First-principles data

| Crystal | Symmetry | Case | Method | Remark | Defect formation enthalpy ΔHf [eV] |
|---|---|---|---|---|---|
| NbWSe4 | P-6m2 | neutral W vacancy, 24-atom cell, from the pure elements | rev-vdW-DF2 | doubtful: it includes the strain energy of another functional's geometry | 4.36 |
| GeSi2 | P3m1 | neutral Ge vacancy (next to 4 Ge), 36-atom simulation cell, Ge-rich chemical potentials | DFT (LDA) | - | 2.20 |
| Y2O3 (yttrium sesquioxide) | R-3c | neutral H in an interstitial position, 30-atom simulation cell, O-rich chemical potentials | WC | doubtful: it includes the strain energy of another functional's geometry | 2.17 |
| Al3Ni4Sn | Im-3m | neutral antisite Al on the Ni sublattice, vs. pure elements, 32 atoms/cell | DFT (LDA) | doubtful: it includes the strain energy of another functional's geometry | 1.84 |
| CuPt-ordered InGaP2 | R3m | neutral Ga-on-In antisite, 28-atom cell, from the pure elements | DFT-PBE | - | -0.47 |
| CoCuNi | I4mm | neutral antisite Ni on the Co sublattice, vs. pure elements, 27 atoms/cell | PET-OMat-S (machine-learned potential) | - | -0.07 |
| AlCu2InO4 | P-3m1 | neutral antisite Al on the In sublattice, vs. pure elements, 32 atoms/cell | PET-OMat-S (machine-learned potential) | - | -4.07 |
| CdS4Zn3 | P3m1 | neutral Zn vacancy (site 2 of 3), vs. pure elements, 32 atoms/cell | PET-OMat-S+D3(BJ) (machine-learned potential) | - | 3.81 |
| C4GeSn5 | Cm | neutral C vacancy (site 4 of 4), vs. pure elements, 30 atoms/cell | r2SCAN+rVV10 | - | -0.17 |
| FeRuS4 | P2/m | neutral Fe vacancy, (010) biaxial strain ε = +1.5% (indexed on the ordered crystal's axes), 24 atoms per cell, elemental reference states | DFT-PBEsol | - | 3.02 |
| Sc4Se3Te3 | - | neutral antisite Te on the Se sublattice (6-fold site) in a sheet, vs. pure elements, 20 atoms/cell | DFT-PBE | - | 0.82 |
| S2SnTa | P6_3/mmc | neutral O in an interstitial position, vs. pure elements, 32 atoms/cell | DFT-PBE | doubtful: it includes the strain energy of another functional's geometry | -1.26 |
| GeSi | P2_1 | neutral Si vacancy (site 7 of 8), 32-atom simulation cell, Ge-rich chemical potentials | SevenNet-l3i5 (machine-learned potential) | - | 1.88 |
| cubic barium zirconium oxide | - | neutral Ba vacancy, vs. pure elements, 40 atoms/cell | SevenNet-0 (machine-learned potential) | - | 7.65 |
| HfZrO4 (hafnium zirconate) | P-4m2 | neutral Zr vacancy, vs. pure elements, 24 atoms/cell | DFT (LDA) | doubtful: it includes the strain energy of another functional's geometry | 17.60 |
| HfN5Ti4 | C2/m | neutral N vacancy (next to 6 Ti), vs. pure elements, 30 atoms/cell | DFT-PBE | - | 2.70 |